gaseous Si2Br6⁻, doublet, anion of: hexabromodisilane by ωB97X-D3(BJ) -> min. signed Hirshfeld charge on one Br atom -0.24 e, maximum Br partial atomic charge (Hirshfeld) -0.17 e, charge on each silicon atom by Hirshfeld partitioning 0.08 e, minimum Hirshfeld atomic spin population ρs(Br) 0.03, maximum Hirshfeld Nα − Nβ on one Br atom 0.15, minimum Hirshfeld atomic spin population ρs(Si) 0.29